Computed values

Q: What does r2SCAN ΔSCF on r2SCAN+rVV10 geometries give for a Si atom (in C8H21N2Si; bonded to H and 2 N, and to Co of the surface) of reacted SiH2(NEt2)2 (split into C8H21N2Si (on Co and Si) and H (on Co)) on adsorbate-free (111) surface of CoSi₂ with Si/Co/Si as its top three atomic layers (surface coverage 0.91 nm⁻²) (remark: its lab check passed, but had no case like this; other products may be lower)?
A: The core-level Si 2p3/2 binding energy (from the Fermi level, calibrated to one measured line) is 100.90 eV, the core-level Si 2p3/2 binding-energy shift (relative to the substrate's own line) is 1.51 eV, the initial-state part of the Si 2p3/2 shift (relative to the substrate's own line) is 0.83 eV and the final-state (screening) part of the Si 2p3/2 shift (relative to the substrate's own line) is 0.68 eV.

Q: What does DFT-HSE06 give for Ga on Dy's site in Dy2O3 in Ia-3 (on the 8a site with 6 O neighbours at a mean 2.28 Å) (remark: the host's gap may be too narrow; 4f levels left out)?
A: The transition level above valence band (0/-2) is 4.85 eV and the transition level below conduction band (0/-2) is 0.63 eV.

Task: estimate the r2SCAN+rVV10 on r2SCAN geometries result for an extra K atom in organosilicate glass (SiCOH) with one methyl group to three Si (charge +1, mean over cells) (remark: not checked against measurements; the glass is a bond-switching model).
Answer: barrier to migrate 10 Å from its lowest site 0.53 eV

Q: What does r2SCAN+rVV10 give for the reaction F* + H* → HF(g) (recombinative desorption) at an atom of a step's edge and a top atom bonded to it (Si-F and C-H) on stepped 4H-SiC(0001̄) surface with bilayer steps, H-terminated except at the reaction site (cell cross-section 2.62 nm² parallel to the surface) (remark: the saddle may be that of another motion)?
A: The zero-point correction to the activation barrier is -0.08 eV.

Task: estimate the HSE06 ΔSCF on r2SCAN+rVV10 geometries result for an O atom (in ClMoO2; bonded to Mo, and to Hf of the surface) of the adsorbed product of the step O-H* + MoO2Cl2 → O-MoO2Cl* + HCl on amorphous HfO2 with 6.7 OH per nm² (coverage 0.84 per nm²) (remark: its lab check passed, but had no case like this; one small patch, and a learned potential made the glass; the product may have lower forms).
Answer: core-level O 1s binding energy (from the vacuum level of the adsorbate-free surface, calibrated to one measured line) 535.02 eV and core-level O 1s binding-energy shift (relative to the substrate's own line) 0.67 eV

Task: estimate the r2SCAN+rVV10 result for a T-phase (P42/nmc) Hf₀.₅Zr₀.₅O₂ (101) film with 8 layers of metal ions and vacuum on both sides (indices defined for lattice constants 3.6, 3.6, 5.2 Å, hafnium and zirconium occupying alternate planes, nothing adsorbed) (remark: not checked against measurements).
Answer: spacing between cation layers 1 and 2 (counted from the surface, mean of both faces) 2.891 Å, spacing between cation layers 2 and 3 (counted from the surface, mean of both faces) 2.937 Å, spacing between cation layers 3 and 4 (counted from the surface, mean of both faces) 2.939 Å and spacing between cation layers 4 and 5 (counted from the surface, mean of both faces) 2.940 Å

Q: What does LAK ΔSCF on r2SCAN geometries give for a Zr atom (bonded to 5 O at 2.08 to 2.72 Å and 3 Ti at 2.96 to 3.48 Å; 2.7 Å into the orthorhombic Hf0.5Zr0.5O2 from the electrode's outer plane that the polarization points towards) in a stack of o-Hf₀.₅Zr₀.₅O₂ layer with a TiN(111) electrode on each side (remark: atoms' shifts narrowly missed their lab check; one small model of the interface; the stack's own moments are left out; a final state screened by an electron from the metal, up to 1 eV under the poorly screened one; the oxide's binding energies are probably too high)?
A: The difference of the Zr 3d binding energy from that of gaseous ZrF4 (the solid's counted from the Fermi level, and the gas's from the vacuum level) is -10.14 eV.

Q: What does PBE0-D3(BJ)//ωB97X-D3(BJ) give for the gas-phase dissociative ionization e⁻ + GaMe(OSiH3) → GaMe + SiH3O⁺ (rearranged) + 2 e⁻ (remark: not checked against measurements)?
A: The thermochemical threshold energy at 0 K is 9.38 eV.

Q: What does transition-state theory on ωB97M-V//r2SCAN+rVV10 give for H2 adsorbed on a full inhibitor layer of hexamethyldisilazane (bound by SiMe3(NHSiMe3) + H* → SiC3H9* + SiC3H11N; 2.7 per nm²) on amorphous Al₂O₃ with 7.2 OH/nm² (cell footprint 1.11 nm²) (remark: r2SCAN+rVV10 missed its lab check on layers' densities and losses; one patch of a glass that a learned potential made; the slab has a lower form)?
A: The log10 of the rate constant of molecular desorption in s⁻¹ (450 °C) is 13.1.

Task: estimate the DFT-r2SCAN result for a Ga atom (bonded to 4 O; 3.20 Å from the defect) at an O vacancy holding two H (charge 0; as two H on metals; the missing O was bonded to 2 Ga and 2 Zn; nearest metals Zn at 1.8 Å, Ga at 2.0 Å, Ga at 2.1 Å, Zn at 2.3 Å and Ga at 3.3 Å) in amorphous Ga-Zn oxide (Ga:Zn = 5:1) (remark: not checked against measurements; a learned potential made the glass; with the core hole its sign may differ).
Answer: initial-state Ga 1s binding-energy shift (relative to its element's mean in the defect-free film) -0.27 eV and initial-state Ga 1s binding-energy shift (relative to the same atom without the defect) 0.11 eV

Q: What does scalar-relativistic r2SCAN give for an isolated pair of neutral Cs and Os atoms (lowest electronic state found, the interaction energy over the bare nuclei's repulsion) (remark: not checked against measurements; lacks spin-orbit coupling, which matters here)?
A: The screening function (1.2 Å apart) is 0.00270, the screening function (1.3 Å apart) is 0.00189, the screening function (1.4 Å apart) is 0.00131, the screening function (1.5 Å apart) is 0.000903, the screening function (1.6 Å apart) is 0.000606 and the screening function (1.8 Å apart) is 0.000244.

Q: What does RPBE//rev-vdW-DF2 give for CHNH(ads) → CH(ads) + NH(ads) on Mo₃Si(110) with Si termination?
A: The activation barrier from the adsorbed reactant is 0.96 eV.